Calculated properties

When La3YS6 (P3m1) is calculated with LDA, the cell volume per atom is 24.4 Å^3/atom.